Task: estimate the r2SCAN+rVV10 result for a Pca2_1 HfO2 (011) slab in vacuum (8 cation layers) (P ∥ c, F⁻(ads) on the P+ face and substitutional F_O on the P− face, 1 of each per 37 Å² cell) (remark: not checked against measurements).
Answer: surface stress component parallel to the 5.22 Å lattice vector (positive = tensile) -0.27 N/m, transverse surface stress (90° to the 5.22 Å cell axis, tensile > 0) 4.00 N/m and unsigned shear surface stress along the cell's 5.22 Å side 0.01 N/m

Task: estimate the DFT-PBEsol result for L12 Ag3Mg (structure optimized with r2SCAN).
Answer: ballistic conductance per unit area across the (001) plane 0.827 ×10¹⁵ S/m², ballistic conductance per unit area across the (110) plane 0.891 ×10¹⁵ S/m² and ballistic conductance per unit area across the (111) plane 0.873 ×10¹⁵ S/m²